Calculated properties

cubic GaAlSn in F-43m, No. 216 by r²SCAN -> Re(ε) at 633 nm -37, ε2 at 633 nm 12
Ba2Pt4GaSn3 in P-4m2 by r²SCAN -> Re(ε) at 633 nm -9.5, ε2 at 633 nm 16
Ti2Mn3Al in P4/mmm by r²SCAN -> Re(ε) at 633 nm 1.8, ε2 at 633 nm 17
tetragonal MnRh2Ir in P4/mmm, No. 123 by r²SCAN -> Re(ε) at 633 nm -19, ε2 at 633 nm 34
orthorhombic La3Zn8Al3 in Immm, No. 71 by r²SCAN -> Re(ε) at 633 nm -6.3, ε2 at 633 nm 24
SrAu2Sb2 in P4/nmm by r2SCAN+rVV10 -> Re(ε) at 633 nm 5.5, ε2 at 633 nm 16
cubic La3AlO in Pm-3m, No. 221 by r2SCAN+rVV10 -> Re(ε) at 633 nm -12, ε2 at 633 nm 22
hexagonal DyCuSn in P6_3mc, No. 186 by r²SCAN -> Re(ε) at 633 nm 15, ε2 at 633 nm 35
tetragonal ordered ZrIn0.8Al0.2 in P4/mmm, No. 123 by r²SCAN -> Re(ε) at 633 nm 2.5, ε2 at 633 nm 17
CaLaRhGa in Amm2 by r²SCAN -> Re(ε) at 633 nm -2.2, ε2 at 633 nm 21
tetragonal La2Ni4SnAs3 in P-4m2, No. 115 by r²SCAN -> Re(ε) at 633 nm 2.7, ε2 at 633 nm 14
cubic ZrCoNiGa in F-43m, No. 216 by r²SCAN -> Re(ε) at 633 nm 9.2, ε2 at 633 nm 35
HfNi4Al3 in R-3m by r²SCAN -> Re(ε) at 633 nm 0.21, ε2 at 633 nm 15
tetragonal RuB in I4_1md, No. 109 by r²SCAN -> Re(ε) at 633 nm 14, ε2 at 633 nm 18
PtAg3 in P-6m2 by r²SCAN -> Re(ε) at 633 nm -12, ε2 at 633 nm 8.5
monoclinic Y3S4 in C2/m, No. 12 by r²SCAN -> Re(ε) at 633 nm 2.3, ε2 at 633 nm 0.91
trigonal Tc8N in P-3m1, No. 164 by r²SCAN -> Re(ε) at 633 nm 6.5, ε2 at 633 nm 34
rhombohedral ZnGa12Al7 in R-3, No. 148 by r²SCAN -> Re(ε) at 633 nm -53, ε2 at 633 nm 24
orthorhombic YbBi2 in Cmcm, No. 63 by r2SCAN+rVV10 -> Re(ε) at 633 nm -7.4, ε2 at 633 nm 18
CoIrGa2 in Fm-3m by r²SCAN -> Re(ε) at 633 nm -2.5, ε2 at 633 nm 24
hexagonal YZnGa in P6_3/mmc, No. 194 by r²SCAN -> Re(ε) at 633 nm -4.6, ε2 at 633 nm 13
monoclinic CuAgAu in P2_1/m, No. 11 by r²SCAN -> Re(ε) at 633 nm -12, ε2 at 633 nm 7.2
monoclinic Cu5Zn in C2/m, No. 12 by r²SCAN -> Re(ε) at 633 nm -13, ε2 at 633 nm 3.8
orthorhombic HfRuRhZn in Pmmm, No. 47 by r²SCAN -> Re(ε) at 633 nm 13, ε2 at 633 nm 14